LC-ωPBE gives L21 TaFe2Al (at 4 GPa) a calculated minimum direct energy gap of 6.517 eV.

DFT-LDA predicts that KSc2NbO6 (C2/m) has a calculated minimum direct energy gap of 3.167 eV.

hybrid DFT (HSE06) predicts that Ca4MgSe5 (R-3m) has a calculated minimum direct energy gap of 3.776 eV and a directionally averaged hole effective mass (harmonic mean) of 0.450 m0.

hybrid DFT (HSE06) gives strontium metatantalate (P-31m) a calculated minimum direct energy gap of 5.532 eV. As measured, SrTa2O6 (orthorhombic, Pnma) has a band gap of 4.4 eV.

HSE06+D3 gives LuSbBr6 (C2) a calculated minimum direct energy gap of 3.962 eV.

rMS-RPBEl gives ordered AlP0.75Sb0.25 (P3m1) a calculated minimum direct energy gap of 0.767 eV.

DSH gives zinc-blende BeS (F-43m) (-0.75% biaxial strain in the (110) plane) a calculated minimum direct energy gap of 7.384 eV.

hybrid DFT (HSE06) gives magnesium metatitanate (Pnma) (at the lattice parameters of MgSiO3) a calculated minimum direct energy gap of 4.248 eV. In the lab, unstrained MgTiO3 (R-3) shows a band gap of 3.7 eV (298 K).